Computed values

potassium hexafluorovanadate(V) (space group No. 163) by HSE06 hybrid DFT -> calculated E_g 5.2 eV
LiScFe2P2 (space group Pmn21) by r2SCAN meta-GGA -> total magnetic moment per atom 0.0 Bohr magnetons per atom
PbCrO3 (space group No. 148) by r²SCAN+rVV10 -> total magnetic moment per atom 0.4 Bohr magnetons per atom
RhPtBi4 (space group No. 12), spin-paired calculation by r2SCAN meta-GGA -> K_0 41 GPa
GdMgCu4 (space group No. 216) by r2SCAN meta-GGA -> total magnetic moment per atom 0.0 Bohr magnetons per atom
TlCl (space group Pm-3m) by DD-RSH-CAM with spin-orbit coupling -> calculated excess of the smallest direct bandgap over the fundamental bandgap at the DD-RSH-CAM level 0.26 eV
Fe3Cr4Nb3O20 (space group No. 65) by r²SCAN+U -> E_form -2.3 eV/atom
TaWReRu (space group No. 216) by r2SCAN meta-GGA -> total magnetic moment per atom 0.0 Bohr magnetons per atom
TaNiB (space group No. 62) by GGA-PBEsol -> thermal pressure coefficient at 300 K (PBEsol) 5.40 MPa/K
TmBiO3 (space group R3c) by HSE06 hybrid DFT (remark: 4f levels left out) -> calculated smallest direct gap 4.48 eV
tellurium chloropentafluoride (space group No. 31) by r²SCAN+D4 -> volume 18 A^3/atom
chalcopyrite zinc silicon diarsenide by r²SCAN with spin-orbit coupling -> spin-orbit split-off energy Δ_SO (r2SCAN) 0.284 eV, spin splitting at the top of the valence band with the r2SCAN meta-GGA 4 meV, Rashba spin-orbit coupling strength at the top of the valence band in r2SCAN 0.23 eV Å, fraction of the valence-band-edge spin texture along a single axis (r2SCAN) 50 %, r²SCAN-calculated overall uniaxial share of spin polarisation at the valence band edge 50 %
Mg2BN2Cl (space group No. 12) by r2SCAN meta-GGA -> shear modulus G 19 GPa, Young's modulus E 49 GPa
TlMnO(OH)3 (space group No. 5) by r²SCAN+U+rVV10 -> E_form -1.3 eV/atom
SnBrCl (space group Amm2) by optB86b-vdW -> E_form -1.0 eV/atom
CoSiSe (space group P21/c) by HSE06 hybrid DFT -> calculated smallest direct gap 0.72 eV
Rb2Au3TlAs2 (space group No. 166) by r²SCAN+rVV10 -> shear modulus G 8.3 GPa, Young's modulus E 22.8 GPa
RbOH·H2O (space group No. 36) by GGA-PBE -> total magnetic moment per atom 0.0 Bohr magnetons per atom
La4ScMg3 (space group No. 65) by GGA-PBE -> density 4.49 g/cc, atomisation energy per atom 3.25 eV/atom, density of states at the Fermi energy 1.34 per eV per atom
BaSnWO6 (space group No. 149) by PBE0 -> total magnetic moment per atom 0.0 Bohr magnetons per atom
LuRh2In2 (space group No. 139) by r2SCAN meta-GGA -> density 9.76 g/cc, E_compound − E_competing phases 371 meV per atom, atomisation energy per atom 4.37 eV/atom, density of states at the Fermi energy 0.45 per eV per atom
Fe2GeO5 (space group Cc) by r²SCAN+U -> maximum magnetic moment on an individual atom 3.97 μB, magnetization 0.00 T, energy by which FM order is favored over the best competing order -126 meV per magnetic atom
LaNi3In2 (space group No. 191) by r2SCAN meta-GGA -> density 8.37 g/cc, E_compound − E_competing phases 57 meV per atom, atomisation energy per atom 4.09 eV/atom, density of states at the Fermi energy 0.57 per eV per atom
Th3P4-type U3As4 (space group I-43d) by GGA-PBE -> volume 22 A^3/atom